Simulation summary

Calculations on CsPaI6 in #166 with r²SCAN+rVV10 yield a formation energy of -1.27 eV/atom.
Calculations on Li3Ni3TaO7 in R3 (temperature: 300) with r²SCAN+U (remark: without scattering by spins) yield a lattice thermal conductivity in its best direction at 300 K by the Boltzmann equation in r2SCAN+U of 5.29 W/(m K), a mean lattice thermal conductivity with one isotope of each element at 300 K by the Boltzmann equation in r2SCAN+U of 5.17 W/(m K), a lattice thermal conductivity along a at 300 K by the Boltzmann equation in r2SCAN+U of 5.29 W/(m K), a lattice thermal conductivity along b at 300 K by the Boltzmann equation in r2SCAN+U of 5.29 W/(m K) and a lattice thermal conductivity along c at 300 K by the Boltzmann equation in r2SCAN+U of 4.83 W/(m K).
Calculations on NdYbHf2Si8C3N11 in #1 with HSE06 hybrid DFT (remark: 4f levels left out) yield a calculated least direct gap of 2.24 eV.
Calculations on AgGaI4 in #82 with r2SCAN meta-GGA yield a volume of 41.3 Å³/atom.
Calculations on Cu3Si2 in R-3c with r2SCAN meta-GGA yield a magnetic moment of 0.00 μB/atom.
Calculations on TaMo2N in #129 (spin-orbit: if heavy) with the Boltzmann equation for a metal (r²SCAN, scaled by Ziman's formula, with PBEsol's spin-orbit correction) yield a phonon-limited resistivity at 77 K by Ziman's formula in r2SCAN, with any correction for spin-orbit coupling of 1.93 μΩ cm.
Calculations on PdAgAu in Cmmm (spin-orbit: if heavy) with the Boltzmann equation for a metal (r²SCAN, scaled by Ziman's formula, with PBEsol's spin-orbit correction) yield a phonon-limited resistivity at 77 K by Ziman's formula in r2SCAN, with any correction for spin-orbit coupling of 0.64 μΩ cm.
Calculations on the (120) surface of GdBiCr2O6 in Pmn21 with r2SCAN meta-GGA yield a surface energy of 1.38 J/m2.
With r²SCAN+U, we obtain for the (010) surface of Nb2VO4 in Pnnm (remark: may be polar) a surface energy of 1.95 J/m2.
Calculations on K2NiO2 in Pa-3 with r²SCAN+U yield a calculated least direct gap of 3.12 eV.
With r²SCAN+rVV10, we obtain for the (0 1 0) facet of SnBiPS in #31 an ionization potential of 4.72 eV.
Calculations on SmRhS3 in #62 (carriers: electrons, per-atom: 0.1) with r2SCAN meta-GGA yield a superconducting temperature with 0.1 electrons per atom in r2SCAN of 2.7 K, a superconducting temperature by anisotropic theory with 0.1 electrons per atom in r2SCAN of 3.0 K, an electron-phonon coupling λ with 0.1 electrons per atom in r2SCAN of 0.50 and a logarithmic mean energy of the phonons that couple with 0.1 electrons per atom in r2SCAN of 21.9 meV.